Crystal	Symmetry	Theory	Remark	Result
tetragonal TiSc2N3	I4/mmm, No. 139	HSE	without LO-TO splitting	ω_max(Γ) 635 cm^-1
trigonal Ag2NaLiSe2	P-3m1, No. 164	HSE	-	ΔE_f -0.70 eV/atom